RPBE//rev-vdW-DF2 run on NH2 adsorbate layer on the Al-terminated (110) surface of γ-TiAl, lateral cell area: 1.37 nm² (remark: not checked against measurements) finished: average formation energy per adsorbate at a coverage of 0.7 nm⁻², relative to gas-phase NH3 and H2 = -0.60 eV, average formation energy per adsorbate at a coverage of 2.9 nm⁻², relative to gas-phase NH3 and H2 = -0.44 eV, average formation energy per adsorbate at a coverage of 4.4 nm⁻², relative to gas-phase NH3 and H2 = -0.38 eV, average formation energy per adsorbate at a coverage of 10.2 nm⁻², relative to gas-phase NH3 and H2 = -0.20 eV
optB88-vdW//rev-vdW-DF2 run on CN/δ-Ni2Si(100), Ni-terminated surface (lattice constants c > a > b), lateral cell area: 1.05 nm² (remark: not checked against measurements) finished: Ē_f per adsorbate (θ = 1.0 nm⁻², zero of energy: CH4(g), NH3(g), H2(g)) = 1.88 eV, Ē_f per adsorbate (θ = 1.9 nm⁻², zero of energy: CH4(g), NH3(g), H2(g)) = 1.92 eV, Ē_f per adsorbate (θ = 2.9 nm⁻², zero of energy: CH4(g), NH3(g), H2(g)) = 2.17 eV, Ē_f per adsorbate (θ = 3.8 nm⁻², zero of energy: CH4(g), NH3(g), H2(g)) = 2.30 eV, Ē_f per adsorbate (θ = 4.8 nm⁻², zero of energy: CH4(g), NH3(g), H2(g)) = 2.36 eV, Ē_f per adsorbate (θ = 5.7 nm⁻², zero of energy: CH4(g), NH3(g), H2(g)) = 2.43 eV
rev-vdW-DF2 run on atomic P adsorbed on Si-terminated IrSi(011) (axes b < a < c), lateral cell area: 1.57 nm² (remark: not checked against measurements; the surface itself rearranges; lies above a mixture of thinner and denser layers in rev-vdW-DF2) finished: average formation energy per adsorbate at a coverage of 11.4 nm⁻², relative to gas-phase PH3 and H2 = -0.80 eV
optB88-vdW//rev-vdW-DF2 run on layer of adsorbed cyclopentadienyl (Cp) on the Si-terminated (111) surface of NiSi2, lateral cell area: 1.54 nm² (remark: not checked against measurements) finished: average formation energy per adsorbate at a coverage of 0.7 nm⁻², relative to gas-phase CH4 and H2 = 5.11 eV, average formation energy per adsorbate at a coverage of 1.3 nm⁻², relative to gas-phase CH4 and H2 = 5.26 eV, average formation energy per adsorbate at a coverage of 2.0 nm⁻², relative to gas-phase CH4 and H2 = 5.29 eV, average formation energy per adsorbate at a coverage of 2.6 nm⁻², relative to gas-phase CH4 and H2 = 5.31 eV, average formation energy per adsorbate at a coverage of 3.9 nm⁻², relative to gas-phase CH4 and H2 = 5.32 eV, average formation energy per adsorbate at a coverage of 5.2 nm⁻², relative to gas-phase CH4 and H2 = 5.76 eV
rev-vdW-DF2 run on Si-terminated ZrSi2(021) surface with an adsorbed layer of atomic fluorine (lattice constants c < a < b), lateral cell area: 0.92 nm² (remark: not checked against measurements) finished: integral formation energy per adsorbate at 1.1 nm⁻², referred to gaseous F2 = -4.20 eV
r2SCAN+rVV10//rev-vdW-DF2 run on adlayer of dmpd on Ru(0001), 1.59 nm² cell, dmpd: 2,4-dimethylpentadienyl (remark: not checked against measurements; lies above a mixture of thinner and denser layers in rev-vdW-DF2) finished: average formation energy per adsorbate at a coverage of 3.1 nm⁻², relative to gas-phase CH4 and H2 = 5.90 eV
rev-vdW-DF2 run on an adlayer of Cp on Si-terminated tetragonal WSi2(112), 1.66 nm² cell (remark: not checked against measurements) finished: average formation energy per adsorbate at a coverage of 0.6 nm⁻², relative to gas-phase CH4 and H2 = 4.78 eV, average formation energy per adsorbate at a coverage of 1.2 nm⁻², relative to gas-phase CH4 and H2 = 4.79 eV, average formation energy per adsorbate at a coverage of 1.8 nm⁻², relative to gas-phase CH4 and H2 = 4.92 eV, average formation energy per adsorbate at a coverage of 2.4 nm⁻², relative to gas-phase CH4 and H2 = 4.96 eV, average formation energy per adsorbate at a coverage of 3.0 nm⁻², relative to gas-phase CH4 and H2 = 5.07 eV, average formation energy per adsorbate at a coverage of 3.6 nm⁻², relative to gas-phase CH4 and H2 = 5.10 eV
RPBE//rev-vdW-DF2 run on an adlayer of CH3O on Si-terminated Mo5Si3(110), 1.01 nm² cell (remark: not checked against measurements; the surface itself rearranges) finished: Ē_f per adsorbate (θ = 9.9 nm⁻², zero of energy: CH4(g), H2O(g), H2(g)) = 1.35 eV
rev-vdW-DF2 run on CN-covered Si-terminated NbSi2(10-12), lateral cell area: 1.53 nm² (remark: not checked against measurements; the surface itself rearranges; at best metastable in rev-vdW-DF2; may be far too high, as forms that rebuild the surface were set aside) finished: Ē_f per adsorbate (θ = 13.0 nm⁻², zero of energy: CH4(g), NH3(g), H2(g)) = 2.59 eV
optB88-vdW//rev-vdW-DF2 run on NH adlayer on the Si-terminated MoSi2(112) surface (tetragonal phase), lateral cell area: 1.24 nm² (remark: not checked against measurements; the surface itself rearranges) finished: average formation energy per adsorbate at a coverage of 7.3 nm⁻², relative to gas-phase NH3 and H2 = -0.63 eV, average formation energy per adsorbate at a coverage of 9.7 nm⁻², relative to gas-phase NH3 and H2 = -0.56 eV, average formation energy per adsorbate at a coverage of 12.1 nm⁻², relative to gas-phase NH3 and H2 = -0.49 eV, average formation energy per adsorbate at a coverage of 16.9 nm⁻², relative to gas-phase NH3 and H2 = -0.17 eV
r2SCAN+rVV10//rev-vdW-DF2 run on P adatom overlayer on Cu(111), lateral cell area: 0.9 nm² finished: average formation energy per adsorbate at a coverage of 1.1 nm⁻², relative to gas-phase PH3 and H2 = -0.63 eV, average formation energy per adsorbate at a coverage of 4.4 nm⁻², relative to gas-phase PH3 and H2 = -0.78 eV, average formation energy per adsorbate at a coverage of 6.7 nm⁻², relative to gas-phase PH3 and H2 = -0.74 eV, average formation energy per adsorbate at a coverage of 8.9 nm⁻², relative to gas-phase PH3 and H2 = -0.74 eV, average formation energy per adsorbate at a coverage of 11.1 nm⁻², relative to gas-phase PH3 and H2 = -0.67 eV, average formation energy per adsorbate at a coverage of 13.3 nm⁻², relative to gas-phase PH3 and H2 = -0.62 eV
RPBE//rev-vdW-DF2 run on C adlayer on the Si-terminated Mo3Si(110) surface, lateral cell area: 1.35 nm² (remark: not checked against measurements; the surface itself rearranges) finished: average formation energy per adsorbate at a coverage of 8.9 nm⁻², relative to gas-phase CH4 and H2 = 2.34 eV, average formation energy per adsorbate at a coverage of 9.6 nm⁻², relative to gas-phase CH4 and H2 = 2.38 eV, average formation energy per adsorbate at a coverage of 10.3 nm⁻², relative to gas-phase CH4 and H2 = 2.42 eV, average formation energy per adsorbate at a coverage of 11.1 nm⁻², relative to gas-phase CH4 and H2 = 2.43 eV, average formation energy per adsorbate at a coverage of 12.6 nm⁻², relative to gas-phase CH4 and H2 = 2.54 eV
optB88-vdW//rev-vdW-DF2 run on Si adatom overlayer on W(110), lateral cell area: 1.14 nm² (remark: lies above a mixture of thinner and denser layers in rev-vdW-DF2) finished: average formation energy per adsorbate at a coverage of 7.9 nm⁻², relative to gas-phase SiH4 and H2 = -1.00 eV
optB88-vdW//rev-vdW-DF2 run on an adlayer of CH2CHCH2 on Ir(211), 1.09 nm² cell (remark: a forced packing, past saturation) finished: average formation energy per adsorbate at a coverage of 6.4 nm⁻², relative to gas-phase CH4 and H2 = 2.46 eV, average formation energy per adsorbate at a coverage of 7.3 nm⁻², relative to gas-phase CH4 and H2 = 2.80 eV
r2SCAN+rVV10//rev-vdW-DF2 run on an adlayer of BH on Rh(211), 1.07 nm² cell (remark: lies above a mixture of thinner and denser layers in rev-vdW-DF2; the slab's lower magnetic state isn't used) finished: average formation energy per adsorbate at a coverage of 15.0 nm⁻², relative to gas-phase BH3 and H2 = -1.99 eV
optB88-vdW//rev-vdW-DF2 run on an adlayer of CN on Al/Co-terminated CoAl(110), 0.91 nm² cell (remark: not checked against measurements; may be far too high, as forms that rebuild the surface were set aside) finished: Ē_f per adsorbate (θ = 12.1 nm⁻², zero of energy: CH4(g), NH3(g), H2(g)) = 2.86 eV
RPBE//rev-vdW-DF2 run on layer of adsorbed SiCl on Si-terminated HfSi(210) (lattice parameters b < c < a), lateral cell area: 1.07 nm² (remark: not checked against measurements) finished: Ē_f per adsorbate (θ = 0.9 nm⁻², zero of energy: SiH4(g), HCl(g), H2(g)) = -0.73 eV, Ē_f per adsorbate (θ = 3.7 nm⁻², zero of energy: SiH4(g), HCl(g), H2(g)) = -0.78 eV, Ē_f per adsorbate (θ = 4.7 nm⁻², zero of energy: SiH4(g), HCl(g), H2(g)) = -0.74 eV, Ē_f per adsorbate (θ = 6.5 nm⁻², zero of energy: SiH4(g), HCl(g), H2(g)) = -0.67 eV, Ē_f per adsorbate (θ = 9.4 nm⁻², zero of energy: SiH4(g), HCl(g), H2(g)) = -0.43 eV, Ē_f per adsorbate (θ = 11.2 nm⁻², zero of energy: SiH4(g), HCl(g), H2(g)) = -0.17 eV
r2SCAN+rVV10//rev-vdW-DF2 run on an adlayer of atomic H on Al/Ir-terminated IrAl(110), 1.02 nm² cell (remark: not checked against measurements) finished: integral formation energy per adsorbate at 15.6 nm⁻², referred to gaseous H2 = -0.67 eV, integral formation energy per adsorbate at 17.6 nm⁻², referred to gaseous H2 = -0.53 eV, integral formation energy per adsorbate at 21.5 nm⁻², referred to gaseous H2 = -0.31 eV, integral formation energy per adsorbate at 23.5 nm⁻², referred to gaseous H2 = -0.23 eV
RPBE//rev-vdW-DF2 run on an adlayer of atomic F on Hf/N-terminated HfN(100), 1.03 nm² cell (remark: not checked against measurements; the program warned about an electronic state) finished: integral formation energy per adsorbate at 1.0 nm⁻², referred to gaseous F2 = -5.00 eV, integral formation energy per adsorbate at 3.9 nm⁻², referred to gaseous F2 = -4.93 eV, integral formation energy per adsorbate at 5.8 nm⁻², referred to gaseous F2 = -4.82 eV, integral formation energy per adsorbate at 7.8 nm⁻², referred to gaseous F2 = -4.73 eV, integral formation energy per adsorbate at 9.7 nm⁻², referred to gaseous F2 = -4.66 eV, integral formation energy per adsorbate at 11.7 nm⁻², referred to gaseous F2 = -4.42 eV
optB88-vdW//rev-vdW-DF2 run on an adlayer of OH on Al/Ni-terminated NiAl(110), 0.94 nm² cell (remark: not checked against measurements; the surface itself rearranges; lies above a mixture of thinner and denser layers in rev-vdW-DF2) finished: average formation energy per adsorbate at a coverage of 10.7 nm⁻², relative to gas-phase H2O and H2 = -1.00 eV
r2SCAN+rVV10//rev-vdW-DF2 run on C adatom overlayer on Mo(111), lateral cell area: 1.2 nm² (remark: the surface itself rearranges) finished: average formation energy per adsorbate at a coverage of 5.8 nm⁻², relative to gas-phase CH4 and H2 = 1.07 eV, average formation energy per adsorbate at a coverage of 7.5 nm⁻², relative to gas-phase CH4 and H2 = 1.06 eV, average formation energy per adsorbate at a coverage of 8.3 nm⁻², relative to gas-phase CH4 and H2 = 1.12 eV
RPBE//rev-vdW-DF2 run on NH adlayer on the Co/Si-terminated CoSi2(110) surface, lateral cell area: 1.21 nm² (remark: not checked against measurements; the surface itself rearranges) finished: average formation energy per adsorbate at a coverage of 8.2 nm⁻², relative to gas-phase NH3 and H2 = -0.11 eV, average formation energy per adsorbate at a coverage of 9.1 nm⁻², relative to gas-phase NH3 and H2 = -0.03 eV, average formation energy per adsorbate at a coverage of 9.9 nm⁻², relative to gas-phase NH3 and H2 = 0.03 eV
r2SCAN+rVV10//rev-vdW-DF2 run on an adlayer of CH on Si-terminated C54-TiSi2(111), 1.36 nm² cell (remark: not checked against measurements; may be too high, as it was run without spin) finished: average formation energy per adsorbate at a coverage of 0.7 nm⁻², relative to gas-phase CH4 and H2 = 1.23 eV, average formation energy per adsorbate at a coverage of 2.2 nm⁻², relative to gas-phase CH4 and H2 = 1.16 eV, average formation energy per adsorbate at a coverage of 4.4 nm⁻², relative to gas-phase CH4 and H2 = 1.13 eV
optB88-vdW//rev-vdW-DF2 run on Si(ads) on Ti5Si3(0001), mixed Si–Ti termination, lateral cell area: 1.44 nm² (remark: not checked against measurements; lies above a mixture of thinner and denser layers in rev-vdW-DF2; its magnetic state may differ from rev-vdW-DF2's) finished: average formation energy per adsorbate at a coverage of 14.6 nm⁻², relative to gas-phase SiH4 and H2 = -0.23 eV
optB88-vdW//rev-vdW-DF2 run on an adlayer of atomic H on Si-terminated PtSi(011) (axes b < a < c), 1.58 nm² cell (remark: not checked against measurements; the surface itself rearranges) finished: integral formation energy per adsorbate at 15.2 nm⁻², referred to gaseous H2 = -0.06 eV, integral formation energy per adsorbate at 17.7 nm⁻², referred to gaseous H2 = 0.03 eV, integral formation energy per adsorbate at 20.3 nm⁻², referred to gaseous H2 = 0.09 eV, integral formation energy per adsorbate at 23.4 nm⁻², referred to gaseous H2 = 0.18 eV
RPBE//rev-vdW-DF2 run on NH* adlayer on Sc–Si-terminated ScSi(010) (axis lengths c < a < b), lateral cell area: 1.16 nm² (remark: not checked against measurements) finished: average formation energy per adsorbate at a coverage of 0.9 nm⁻², relative to gas-phase NH3 and H2 = -0.01 eV, average formation energy per adsorbate at a coverage of 3.4 nm⁻², relative to gas-phase NH3 and H2 = -0.16 eV, average formation energy per adsorbate at a coverage of 11.2 nm⁻², relative to gas-phase NH3 and H2 = -0.07 eV
optB88-vdW//rev-vdW-DF2 run on C adatom overlayer on Ni(111), lateral cell area: 0.85 nm² (remark: not checked against measurements; the surface itself rearranges; lies above a mixture of thinner and denser layers in rev-vdW-DF2) finished: average formation energy per adsorbate at a coverage of 7.1 nm⁻², relative to gas-phase CH4 and H2 = 1.64 eV
r2SCAN+rVV10//rev-vdW-DF2 run on CH3O-covered Al-terminated RuAl(100), lateral cell area: 1.07 nm² (remark: not checked against measurements) finished: Ē_f per adsorbate (θ = 0.9 nm⁻², zero of energy: CH4(g), H2O(g), H2(g)) = -0.19 eV, Ē_f per adsorbate (θ = 2.8 nm⁻², zero of energy: CH4(g), H2O(g), H2(g)) = -0.25 eV, Ē_f per adsorbate (θ = 5.6 nm⁻², zero of energy: CH4(g), H2O(g), H2(g)) = -0.21 eV, Ē_f per adsorbate (θ = 7.4 nm⁻², zero of energy: CH4(g), H2O(g), H2(g)) = -0.16 eV, Ē_f per adsorbate (θ = 8.4 nm⁻², zero of energy: CH4(g), H2O(g), H2(g)) = -0.11 eV, Ē_f per adsorbate (θ = 11.2 nm⁻², zero of energy: CH4(g), H2O(g), H2(g)) = 0.23 eV
r2SCAN+rVV10//rev-vdW-DF2 run on N(CH3)2-covered Al-terminated Al3Ta(110), lateral cell area: 1.4 nm² (remark: not checked against measurements; the surface itself rearranges; at best metastable in rev-vdW-DF2; a forced packing, past saturation; may be far too high, as forms that rebuild the surface were set aside) finished: Ē_f per adsorbate (θ = 7.2 nm⁻², zero of energy: CH4(g), NH3(g), H2(g)) = 2.32 eV
rev-vdW-DF2 run on fluorine adatom layer on the CoSi(100) surface exposing both cobalt and silicon, lateral cell area: 1.17 nm² (remark: not checked against measurements) finished: integral formation energy per adsorbate at 0.9 nm⁻², referred to gaseous F2 = -3.84 eV, integral formation energy per adsorbate at 2.6 nm⁻², referred to gaseous F2 = -3.84 eV, integral formation energy per adsorbate at 5.1 nm⁻², referred to gaseous F2 = -3.79 eV
r2SCAN+rVV10//rev-vdW-DF2 run on adlayer of dmap on Ni/Si-terminated NiSi(111), 1.54 nm² cell, dmap: 1-dimethylamino-2-propoxide (remark: not checked against measurements) finished: adlayer formation energy per adsorbate at 0.6 nm⁻², from CH4(g), H2O(g), NH3(g) and H2(g) = 2.68 eV, adlayer formation energy per adsorbate at 1.3 nm⁻², from CH4(g), H2O(g), NH3(g) and H2(g) = 2.80 eV, adlayer formation energy per adsorbate at 1.9 nm⁻², from CH4(g), H2O(g), NH3(g) and H2(g) = 2.92 eV, adlayer formation energy per adsorbate at 2.6 nm⁻², from CH4(g), H2O(g), NH3(g) and H2(g) = 2.97 eV, adlayer formation energy per adsorbate at 3.9 nm⁻², from CH4(g), H2O(g), NH3(g) and H2(g) = 3.54 eV
rev-vdW-DF2 run on an adlayer of CN on Si-terminated TaSi2(10-12), 1.53 nm² cell (remark: not checked against measurements; the surface itself rearranges; at best metastable in rev-vdW-DF2) finished: Ē_f per adsorbate (θ = 9.2 nm⁻², zero of energy: CH4(g), NH3(g), H2(g)) = 2.43 eV